Calculated properties

| Formula | Space group | System | Functional | Work function φ [eV] |
|---|---|---|---|---|
| Ti2CN(110) surface | #123 | 6.4 Å film | PBE | 3.5 |
| SnMoSi(0001) surface | #153 | 9.3 Å film | r²SCAN | 4.3 |